First-principles data

crystal  space group  method  G [GPa]  Young modulus [GPa]
Ag2AlBS4  I-4  r²SCAN  23  64
2H-S2Sn  P-3m1, no. 164  r2SCAN+rVV10  23  56
ZrCoZn  Cmcm  r²SCAN  67  171
AsIn4P3  Amm2, no. 38  r²SCAN  33  84